{"compound": "Cd4Zn2S3Te3", "space_group": "P1", "method": "r2SCAN", "lattice parameter a [angstrom]": 4.281, "unit-cell parameter b [angstrom]": 7.501, "c-axis length [angstrom]": 11.26}
{"compound": "Ti₂Ni₂Ga", "space_group": "P4/mbm, #127", "system": "neutral Ti antisite on the Ga site, 30-atom host supercell", "method": "HSEsol", "density of electronic states g(E) within roughly 0.4 eV on either side of the Fermi level [states/eV per atom]": 0.523}
{"compound": "HfZr₅N₆", "space_group": "P-6m2, #187", "system": "neutral Zr antisite on the Hf site, 48-atom host supercell", "method": "r2SCAN+SOC", "density of electronic states g(E) within roughly 0.4 eV on either side of the Fermi level [states/eV per atom]": 0.243}
{"compound": "TaNi₉Sb₂", "space_group": "P4/mmm, #123", "system": "substitutional Ti on the Ta site, on 1 of 4 sublattice sites", "method": "r2SCAN+SOC", "remark": "doubtful: it includes the strain energy of another functional's geometry", "substitution energy [eV]": -0.59}
{"compound": "BaPdSn(001) surface", "space_group": "P2₁3, #198", "system": "10.6 Å thin film", "method": "r2SCAN", "surface energy γ [J/m^2]": 0.77}
{"compound": "Ta5RhPt4", "space_group": "P4/mmm", "system": "(101) surface, 8.3 Å film", "method": "r2SCAN", "electron work function [eV]": 4.52}
{"compound": "RhPd₄Ni₄", "space_group": "I4/mmm, #139", "method": "HSE12", "net magnetization [μB per atom]": 0.67}
{"compound": "Zr4ZnGa", "space_group": "P4/mcc", "system": "(101) surface, 6.1 Å film", "method": "HSE06", "electron work function [eV]": 3.61}
{"compound": "W₂SeTe₃", "space_group": "Cm, #8", "system": "two-dimensional structure, thickness 1 layer", "method": "MVS", "remark": "doubtful", "valence band maximum below the vacuum level [eV]": 4.91}
{"compound": "UO2F2", "space_group": "R-3m", "method": "r2SCAN+D3(BJ)", "calculated maximum bandgap in the neighbourhood of the Fermi energy [eV]": 2.716, "calculated E_LUMO − E_HOMO [eV]": 2.716}
{"compound": "MgTiZn6", "space_group": "P4/mmm", "system": "neutral Mg-on-Ti antisite, 32-atom cell, from the pure elements", "method": "PBEsol", "formation energy [eV]": 0.66}
{"compound": "In₃Ga₄AlSb₈", "space_group": "Cm, #8", "system": "neutral Sb antisite on the In site (site 1 of 3), 48-atom host supercell", "method": "M08-SO", "remark": "doubtful", "net μ_spin per cell [μ_B]": 0.500, "largest on-site spin moment [μ_B]": 0.095}
{"compound": "Pb₂CdO₂BrCl", "space_group": "P-1, #2", "method": "rVV10", "atomic volume [Å3/atom]": 23.0}
{"compound": "tetragonal double perovskite Cs₂AgAuCl₆(100) surface", "system": "14.4 Å thin film", "method": "MACE-MPA-0 (machine-learned potential)", "surface energy γ [J/m^2]": 0.10}
{"compound": "In3GaAl4Sb7As", "space_group": "Pm", "method": "HSE06", "average bond length from Sb to its 4 closest atoms [angstrom]": 2.724, "average bond length from As to its 4 closest atoms [angstrom]": 2.585}
{"compound": "FePtPdNi", "space_group": "R3m, #160", "method": "HSE06", "remark": "doubtful: it includes the strain energy of another functional's geometry", "E_form [eV atom⁻¹]": -0.24}